formula, case, method, remark, loss of lattice thermal conductivity (LTC) at 300 K [%], increase in thermal resistivity at 300 K [m K/kW]
4H-silicon carbide, "Na_C defect, 4H, C(h) site, q = +3, Na off-site in an interstitial-vacancy-like geometry, no phonon-carrier scattering, n_def = 1e20 cm⁻³, isotropic average", r²SCAN + T-matrix and Boltzmann transport, this method missed its lab check on dopants that give free carriers; the defect's scattering is probably a little low, 68, 4.9